In4NPAs2 (space group P3m1) by WC (remark: doubtful: it includes the strain energy of another functional's geometry) => E_form 0.0 eV per atom
Be2Cd2HgTe5 (space group #160) by r²SCAN => E_form -0.4 eV per atom
SnMo3Se2Te6 (space group #156) by BEEF-vdW => E_form -0.2 eV per atom
MoPt3 (space group #166) by HSE => E_form -0.2 eV per atom
Pd5Ni (space group #123) by MACE-MPA-0 (machine-learned potential) => E_form 0.0 eV per atom
BaAu2Ga2 (space group #139) by SOGGA => E_form -0.6 eV per atom
V3MoN4 (space group P-6m2) by r²SCAN => E_form -1.1 eV per atom
Sn4S3SeTe4 (space group P3m1) by r2SCAN+rVV10 => E_form -0.3 eV per atom
NaGaVO4 (space group #82) by HSE => E_form -2.2 eV per atom
Y2AuO2 (space group #139) by GGA-PBEsol => E_form -2.7 eV per atom
Mo3GeSi2 (space group #123) by PET-MAD-S 1.6 (machine-learned potential) => E_form 0.0 eV per atom
In3B2As5 (space group I-4m2) by GGA-PBEsol => E_form 0.1 eV per atom